1. wolfram (space group Im-3m), migration of the He interstitial, at the top of the highest barrier on the 3D diffusion pathway, 3 W neighboring He: r²SCAN d_min(He-W) 1.82 Å, separation of the helium atom from the closest ideal He-neighboring tungsten lattice site 1.61 Å, helium hopping distance 1.12 Å